Formula  Space group  Theory  Formation energy [eV/atom]
In2Ga2AsSb3  Cm  vdW-DF-cx  -0.12